First-principles data

When neutral Ga_Pt in rhombohedral Mg2PtGaO6 [R3] (40-atom supercell, elemental reference states) is calculated with DFT-PBEsol, the defect formation energy is -1.79 eV.